First-principles data

Q: What does transition-state theory on r²SCAN+rVV10 give for the reaction [C3H4F3S]* + Hf(NMe2)4 → NMe2* + [C3H4F3S]Hf(NMe2)3 (Hf(NMe2)4 = tetrakis(dimethylamido)hafnium) at a full inhibitor layer of CF3C2H4SH (bound by CF3C2H4SH → C3H4SF3* + ½ H2; 6.1 per nm²) on clean (110) surface of tungsten (1.48 nm² cell, gas at 10 Pa) (remark: not checked against measurements; an inhibitor lifts off the surface, over an unknown barrier; from a constrained structure, not a true saddle; the final products' energy is unknown; with estimated vibrations)?
A: The common logarithm of the net per-site reaction rate in s⁻¹ at 150 °C, competition from other reactions ignored is -116.8, the common logarithm of the net per-site reaction rate in s⁻¹ at 250 °C, competition from other reactions ignored is -95.8 and the common logarithm of the net per-site reaction rate in s⁻¹ at 350 °C, competition from other reactions ignored is -81.5.

Q: What does transition-state theory on rev-vdW-DF2//r²SCAN+rVV10 give for the reaction Ru(tmm)(CO)3 → Ru(CO)3* + tmm* (Ru(tmm)(CO)3 = tricarbonyl(trimethylenemethane)ruthenium) at a full inhibitor layer of aniline (bound by aniline → C6H6N* + ½ H2; 3.7 per nm²) on clean (110) surface of copper (1.08 nm² cell, gas at 10 Pa) (remark: not checked against measurements; a surface atom is drawn up, over an unknown barrier; from a constrained structure, not a true saddle; the final products' energy is unknown; with estimated vibrations)?
A: The common logarithm of the net per-site reaction rate in s⁻¹ at 150 °C, competition from other reactions ignored is -47.2, the common logarithm of the net per-site reaction rate in s⁻¹ at 250 °C, competition from other reactions ignored is -38.4 and the common logarithm of the net per-site reaction rate in s⁻¹ at 350 °C, competition from other reactions ignored is -32.4.

Q: What does transition-state theory on optB88-vdW//r²SCAN+rVV10 give for the reaction [C11H26NSi]* + Hf(NMe2)4 → NMe2* + [C11H26NSi]Hf(NMe2)3* (Hf(NMe2)4 = tetrakis(dimethylamido)hafnium) at a full inhibitor layer of (dimethylamino)dimethyl(octyl)silane (bound by SiMe2(nOct)(NMe2) → SiC12H28N* + ½ H2; 1.9 per nm²), less one molecule per cell, on clean (0001) surface of ruthenium (1.57 nm² cell, gas at 10 Pa) (remark: not checked against measurements; from a constrained structure, not a true saddle; the final products' energy is unknown; the reference layer relaxed to a lower form; with estimated vibrations)?
A: The common logarithm of the net per-site reaction rate in s⁻¹ at 150 °C, competition from other reactions ignored is -23.4, the common logarithm of the net per-site reaction rate in s⁻¹ at 250 °C, competition from other reactions ignored is -20.2 and the common logarithm of the net per-site reaction rate in s⁻¹ at 350 °C, competition from other reactions ignored is -18.0.

Task: estimate the transition-state theory on rev-vdW-DF2//r²SCAN+rVV10 result for the reaction O-H* + Si2H6 → O-SiH3* + SiH4 on amorphous HfO2 with 6.7 OH/nm² (1.19 nm² cell, gas at 10 Pa) (remark: this method missed its lab check on sticking probabilities; one patch of a glass that a learned potential made; with estimated vibrations).
Answer: common logarithm of the net per-site reaction rate in s⁻¹ at 150 °C, competition from other reactions ignored -6.3, common logarithm of the net per-site reaction rate in s⁻¹ at 250 °C, competition from other reactions ignored -5.2, common logarithm of the net per-site reaction rate in s⁻¹ at 350 °C, competition from other reactions ignored -4.4 and common logarithm of the net per-site reaction rate in s⁻¹ at 450 °C, competition from other reactions ignored -3.8

Task: estimate the transition-state theory on optB88-vdW//r²SCAN+rVV10 result for the reaction [C4H9S]* + Ru(tmm)(CO)3 → [C4H9S]Ru(tmm)(CO)2* + CO (Ru(tmm)(CO)3 = tricarbonyl(trimethylenemethane)ruthenium) at a full inhibitor layer of butanethiol (bound by BuSH → C4H9S* + H*; 0.7 per nm²) on dried amorphous SiO2, with strained, exposed Si and 1.4 free OH per nm² (1.45 nm² cell, gas at 10 Pa) (remark: not checked against measurements; an unconfirmed saddle; one patch of a glass that a learned potential made; the slab has a lower form; with estimated vibrations).
Answer: common logarithm of the net per-site reaction rate in s⁻¹ at 150 °C, competition from other reactions ignored -12.2, common logarithm of the net per-site reaction rate in s⁻¹ at 250 °C, competition from other reactions ignored -10.1 and common logarithm of the net per-site reaction rate in s⁻¹ at 350 °C, competition from other reactions ignored -8.6

Task: estimate the transition-state theory on rev-vdW-DF2//r²SCAN+rVV10 result for the reaction Y(MeCp)3 → Y(MeCp)2* + MeCp* (Y(MeCp)3 = tris(methylcyclopentadienyl)yttrium) at a full inhibitor layer of butanethiol (bound by BuSH → C4H9S* + ½ H2; 5.6 per nm²), less one molecule per cell, on bare TiN(100) (1.78 nm² cell, gas at 10 Pa) (remark: not checked against measurements; a surface atom is drawn up, over an unknown barrier; from a constrained structure, not a true saddle; its electronic state is in doubt; the final products' energy is unknown; the reference layer relaxed to a lower form; with estimated vibrations).
Answer: common logarithm of the net per-site reaction rate in s⁻¹ at 150 °C, competition from other reactions ignored -91.1, common logarithm of the net per-site reaction rate in s⁻¹ at 250 °C, competition from other reactions ignored -74.1 and common logarithm of the net per-site reaction rate in s⁻¹ at 350 °C, competition from other reactions ignored -62.6